Calculated properties

Crystal & Symmetry & System & Functional & Result & measured \\
\hline
orthorhombic Ba$_{3}$SSe$_{2}$ & Immm, orthorhombic & +4.5% [001]/[100] shear strain & DFT-HSE06 & calculated smallest valence-to-conduction band gap at the same k-point 3.077 eV; directional harmonic mean hole mass ⟨1/m$_{h}$*⟩⁻¹ 0.524 mₑ; E(ε) − E(0) 8.186 meV/atom; shear stress σ$_{s}$ 1.660 GPa & - \\
MgSe & R-3m & - & DFT-PBEsol & calculated smallest valence-to-conduction band gap at the same k-point 2.450 eV & MgSe (zinc blende, F-43m): band gap = 4.05 eV (300 K) \\
CI2Se4 & Pna21 & on the lattice of CBr2Se4 & HSE06+D3 & calculated smallest valence-to-conduction band gap at the same k-point 2.346 eV & - \\
monoclinic In$_{2}$SeS & Cm, monoclinic & - & DD-r²SCANH & calculated smallest valence-to-conduction band gap at the same k-point 2.281 eV & - \\